missing aluminum atom near the interface of Al0.5Ga0.5N coherently grown on GaN(0001), distance 1.6 Å into the Al0.5Ga0.5N from interface 1, Ga-face GaN(0001) against Al0.5Ga0.5N, site coordinated by 4 N
functional: HSE06
remark: one site in one model; shallow levels aren't counted; the defect moves or rebonds away from this site
most stable defect charge state with the Fermi energy at the valence-band maximum of GaN: 3 e
equilibrium charge state with E_F at the conduction band edge of GaN: -3 e

V_O defect in the interface region of HfO2 on GaN(0001), Ga-face (0001) GaN/a-HfO2 interface 1, site 0.8 Å into the HfO2, bonded to 1 Ga + 2 Hf
functional: HISS
remark: one site in one model; shallow levels aren't counted; includes a wider rearrangement of the stack; a lower structure may be missing
most stable defect charge state with the Fermi energy at the valence-band maximum of GaN: 2 e
equilibrium charge state with E_F at the conduction band edge of GaN: 0.00 e

substitutional F on the N site near the interface of Al2O3 on GaN(0001), 6.2 Å deep in GaN, interface 1, Ga-face (0001) GaN/Al2O3
functional: TASK
remark: one site in one model; shallow levels aren't counted
most stable defect charge state with the Fermi energy at the valence-band maximum of GaN: 2 e
equilibrium charge state with E_F at the conduction band edge of GaN: 0.00 e